| Formula | System | Theory | Remark | Result |
|---|---|---|---|---|
| a free-standing (10-10) film of 6 cation layers cut from wurtzite (P63mc) AlN | 2×1 cell, with 1 H2O taken up on each face per 31 Å² cell | r2SCAN on r2SCAN+rVV10 geometries | the same calculation in r2SCAN+rVV10 missed its lab check | surface formation energy (mean of both faces, relative to the crystal and free H2O at 0 K) 0.44 J m-2; ΔE_ads per H2O vs. the bare slab (exothermic if negative) -3.861 eV |
| Cl substituting for Ni at the coincidence interface of Si-terminated NiSi2(111) with Ti-terminated TiN(111) | one solute per 0.88 nm² of interface, lattice-matched at 7:12 surface cells with a 10.9° twist, mismatch strain of -2.8% and -2.8% taken up by TiN | r2SCAN | not checked against measurements; an idealized interface, with no sites tried inside the TiN; the solute relaxes over 1 Å off that site | solute binding energy at the most stable site relative to a substitutional site in bulk NiSi2, negative if bound -3.08 eV |
| single W_Co defect in the first atomic layer of CoSi2(110) (Co/Si termination) | - | BEEF-vdW on rescaled rev-vdW-DF2 geometries | the same calculation in rev-vdW-DF2 missed its lab check on pure metals | substitution energy of W for Co relative to solid W and ferromagnetic bulk Co 1.87 eV |
| Ru(CO)2* → Ru(CO)* + CO* on Ru(0001) with 7.9 CO/nm² preadsorbed | A = 1.02 nm² | r2SCAN+rVV10//rev-vdW-DF2 | the same calculation in rev-vdW-DF2 missed its lab check on clean surfaces' barriers; the barrier may be too high, as the path starts above the reactants' lowest state | transition-state energy relative to that on the clean surface, both referenced to the gas phase 1.66 eV |
| Hf(NMe2)4 adsorbed on bare rutile TiO2(110) | coverage 0.87 × 10¹⁴ cm⁻², molecular state | rev-vdW-DF2//r2SCAN+rVV10 | not checked against measurements; partly dissociated, with a bond stretched by over 18%; the gap nearly closes, so it's sensitive to the cell and method; depends on the slab's thickness; at best metastable, as a reacted form is lower in r2SCAN+rVV10 | ΔE_ads (negative means binding) -2.10 eV |
| gaseous SnF(OH)3⁻ | doublet, anion of: fluorotrihydroxotin | ωB97X-D3(BJ) | - | maximum O–Sn–O valence angle 109 degrees |
| CHC(CF2)O(ads) → CHC(CF)O(ads) + F(ads) on the Cu(111) surface | - | RPBE//rev-vdW-DF2 | - | forward activation barrier from the adsorbed reactant 0.67 eV |
| Br loss from SiH3Br* to give SiH3* and Br* on the Si-terminated (111) facet of C54-type TiSi2 already carrying 17.6 Si adatoms per nm² | A = 1.36 nm² | r2SCAN+rVV10//rev-vdW-DF2 | not checked against measurements; the surface itself rearranges; the layer rearranges into a lower form than its reference; the layer has a lower arrangement that the search missed; the search may have missed a lower arrangement of the layer | reaction energy with each species adsorbed separately -1.60 eV |
| gas-phase dissociation ZrCpCl2 → ZrCpCl + Cl | - | B2GP-PLYP-D3(BJ)//ωB97X-D3(BJ) | not checked against measurements | ΔE_diss(0 K) 5.16 eV |
| gas-phase reaction GaF3 + H2S → GaF2(SH) + HF | - | transition-state theory on CCSD(T)//PBE0-D3(BJ) | not checked against measurements; the saddle lies below the separated products; the reactants first form a complex; the barrier from the reactants' complex may be much higher | log10(k′/s⁻¹), with k′ the pseudo-first-order rate constant at 100 Pa co-reactant and 200 °C 5.4; log10(k′/s⁻¹), with k′ the pseudo-first-order rate constant at 100 Pa co-reactant and 300 °C 5.0; log10(k′/s⁻¹), with k′ the pseudo-first-order rate constant at 100 Pa co-reactant and 400 °C 4.7 |
| Si3N4 on the polar planes of Al0.25Ga0.75N | N atom (bonded to 1 Si at 1.75 Å and 3 Ga at 1.93 to 2.02 Å; 0.8 Å into the Al0.25Ga0.75N from the interface at the N face (000-1) of Al0.25Ga0.75N) in a stack | HSE06 | one small model of the interface | ground-state intrinsic atomic orbital charge q_IAO of N -0.90 e |
| formation of a rearranged CF3CHCF3⁺ ion via e⁻ + CF3CHFCF3 → CF3CHCF3⁺ + F + 2e⁻ in the gas phase | parent molecule: 1,1,1,2,3,3,3-heptafluoropropane | PBE0-D3(BJ)//ωB97X-D3(BJ) | - | thermochemical reaction threshold ΔE(0 K) 13.84 eV |
| pseudomorphic Rh/Re(0001) | - | r2SCAN+rVV10 | - | ε∥ vs. own fcc (111) (+ tensile, − compressive) 2.7 % |
| AlBr3* -> AlBr2* + Br* on γ-TiAl(110) with Al termination | - | RPBE//rev-vdW-DF2 | this method puts whole depositions too far uphill | reaction energy with each species adsorbed separately -0.03 eV |
| conversion of adsorbed Mo(acac)2 and adsorbed O to adsorbed Mo(CH3C(O)CC(CH3)O)(acac) and adsorbed OH on Mo(110) | acac: acetylacetonate | harmonic transition-state theory on RPBE//rev-vdW-DF2 | the barrier may be too low, as DFT didn't follow the whole path | log10 of the site-normalized forward rate constant in s⁻¹ at unit coverages, 200 °C -5.0; log10 of the site-normalized forward rate constant in s⁻¹ at unit coverages, 300 °C -2.0; log10 of the site-normalized forward rate constant in s⁻¹ at unit coverages, 400 °C 0.1; log10 of the backward rate constant in site⁻¹ s⁻¹ at 300 °C and unit coverages 1.5 |
| hydroxylated monoclinic HfO2(-111), with 2.3 terminal OH and 2.3 bridging OH per nm² | reaction O-H* + MoO2Cl2 → O-MoO2Cl* + HCl, 1.31 nm² cell, gas at 10 Pa | transition-state theory on optB88-vdW//r2SCAN+rVV10 | r2SCAN+rVV10 missed its lab check on sticking probabilities; a lower path may exist; with estimated vibrations | Arrhenius parameter Ea for the rate constant from the adsorbed state at 250 °C 0.45 eV; log10 k_fwd (k_fwd in s⁻¹, adsorbed reactant) at 250 °C 9.8; log10 of the back-reaction rate constant in s⁻¹ at 250 °C 8.6; log10 γ (γ = reaction probability per collision) at 250 °C 0.0 |